Simulation summary

| compound | symmetry | theory | shear modulus μ [GPa] | tensile modulus [GPa] | Poisson's coefficient ν | theoretical density [g/cm^3] | K [GPa] | universal anisotropy | lab value |
|---|---|---|---|---|---|---|---|---|---|
| MnSi(BO3)2 | R-3, rhombohedral | r²SCAN+U | 95.1 | 242 | 0.28 | 3.84 | 169 | 1.7 | - |
| Gd2Cl3 | C2/m, monoclinic | r²SCAN+rVV10 | 19.4 | 48.7 | 0.26 | 5.26 | 31.9 | 0.56 | Gd2Cl3 (Cm): density = 5.21 g/cm³ (single crystal, X-ray density, X-ray diffraction) |
| MgNiRhSb | F-43m | r²SCAN | 34.1 | 94.9 | 0.39 | 8.47 | 144 | 6.0 | - |
| Sn3As2Se6 | P-3 | r²SCAN+rVV10 | 11.1 | 30.3 | 0.36 | 5.32 | 35.4 | 3.7 | - |
| La2NiIr3 | R-3m, rhombohedral | r²SCAN | 55.6 | 150 | 0.35 | 13.8 | 167 | 0.38 | - |
| CaBi2Al2O7 | R32, rhombohedral | r²SCAN | 27.0 | 71.3 | 0.32 | 5.54 | 63.8 | 0.91 | - |
| ZnTiSiO5 | Cc, monoclinic | r²SCAN | 59.2 | 155 | 0.31 | 3.92 | 128 | 0.67 | - |
| In2AlCrS6 | C2/c, monoclinic | r²SCAN | 32.6 | 85.2 | 0.31 | 3.98 | 73.1 | 1.1 | - |
| Mg2ZnIrO6 | R3, rhombohedral | r²SCAN | 55.9 | 149 | 0.33 | 6.36 | 146 | 1.3 | - |
| Hf2TiNi2Pt2As4 | Pm | r²SCAN | 60.3 | 158 | 0.31 | 11.1 | 135 | 0.22 | - |
| PtCuGa | C2/m, monoclinic | r²SCAN | 38.4 | 107 | 0.39 | 13 | 162 | 2.5 | - |
| SrAu4GaAl8 | P4mm | r²SCAN | 44.1 | 115 | 0.31 | 7.22 | 99.1 | 0.29 | - |